NaHg3O3Cl in R-3 | r2SCAN+rVV10 | computed least direct gap: 2.26 eV
CrB$_2$O$_3$F$_2$ in No. 12 | HSE | computed least direct gap: 3.29 eV
orthorhombic lead fluoride | HSE | computed least direct gap: 5.83 eV; vs observed: PbF2 (cubic, Fm-3m): band gap = 5.0 eV
Na$_2$MgCl$_4$ in No. 55 | HSE | computed least direct gap: 6.41 eV
Th(SO$_4$)F$_2$ in No. 85 | HSE | computed least direct gap: 7.30 eV
RbRa$_2$Nb$_3$O$_{10}$ in No. 1 | HSE | computed least direct gap: 4.15 eV | computed band gap with spin-orbit coupling: 3.62 eV | density: 6.72 g/cm³ | energy above competing phases: 41 meV/atom
CaBiO$_2$I in No. 11 | HSE | computed least direct gap: 4.44 eV
Rb2Se in Pnma | r2SCAN+rVV10 | computed least direct gap: 2.31 eV